DFT results

r2SCAN+rVV10 gives F adsorbed on clean HfN(100), coverage 19.6 nm⁻² (0.81 nm^2 surface supercell) (remark: a rebuilt layer, which a real surface needn't reach; from a provisional projection; the slab may be too thin) an average ICOHP(F–Hf) (added F bound to 2 Hf, one or more of which sit over 0.6 Å above it) of -4.28 eV and an ICOBI_avg(F–Hf) for introduced F bound to 2 Hf (the highest of them more than 0.6 Å above that F) of 0.41.